With GGA-PBEsol, we obtain for zirconium gallium antimonide (Zr2GaSb) [No. 38] a lattice constant a of 4.010 Å, a b-axis length of 3.869 Å, a lattice parameter c of 10.52 Å, a density ρ of 7.614 g/cc, a mean distance to the closest neighbouring atom of 2.723 Å and a minimum interatomic distance of 2.656 Å. With PET-OMAD-S (machine-learned potential), we obtain for the (11-20) surface of titanium bismuth aluminum oxide (TiBi2AlO6) [No. 148] (5.5-Å-thick slab) a γ_surf of 0.50 J m-2. With r²SCAN, we obtain for rhombohedral perovskite CsGeCl3 a lattice constant a of 7.672 Å, a lattice parameter c of 9.447 Å, a density ρ of 3.227 g/cc, a mean distance to the closest neighbouring atom of 2.669 Å and a ⟨d_NN⟩ for Cl of 2.375 Å. Experimentally, CsGeCl3 (hexagonal) has a density of 3.15 g/cm³ (298 K). With GGA-PBE, we obtain for scandium indium aluminum nitride (ScInAl2N4) [No. 166] an elastic modulus C13 of 82.73 GPa, an elastic modulus C33 of 468.7 GPa, an elastic modulus C44 of 122.0 GPa, a ν_VRH of 0.234, a longitudinal wave speed c_L in a polycrystal of 8.483 km s⁻¹ and a polycrystalline shear wave velocity of 5.001 km s⁻¹. With SevenNet-l3i5+D3(BJ) (machine-learned potential), we obtain for indium gallium aluminum nitride (In3GaAl4N8) [No. 1] a cell volume per atom of 12.4 Å3/atom. Calculations on the (111) α-Sn surface [No. 227] (15.1 Å thick hydrogen-passivated film) with GGA-PBEsol (remark: doubtful) yield a N(E) within ~0.2 eV of E_F of 0.024 states/eV per atom. With r²SCAN, we obtain for the (11-20) surface of nickel copper antimonide (NiCuSb2) [No. 164] (4.0-Å-thick slab) a mean distance to the closest neighbouring atom of 2.467 Å, an extent of the slab's atomic coordinates along the surface normal of 2.335 Å and a minimum interatomic distance of 2.449 Å. With AM05, we obtain for Hf3TiSi2C6 [P31m] a calculated band-gap energy of 0.54 eV. Calculations on CdGeI4 [No. 6] with PBE+D3(BJ) yield an average spacing between adjacent layers of 6.865 Å. With r²SCAN, we obtain for the (100) surface of zirconium oxide (ZrO2) [No. 137] (7.2-Å-thick slab) an ionization potential (IP) of 6.16 eV. With GGA-PBE, we obtain for the (11-20) surface of tantalum niobium carbide (TaNbC2) [No. 166] (9.4-Å-thick slab) a WF of 4.00 eV. With GGA-PBE, we obtain for sodium replacing calcium in calcium oxide (CaO) [No. 139] (+3% biaxial strain in the (001) plane, 1/16 doping) a lattice constant a of 3.524 Å, a lattice parameter c of 4.743 Å, an average of the 6 shortest interatomic distances from the doping site of 2.545 Å and a per-atom volume change ΔV/V_0 of -0.152 %.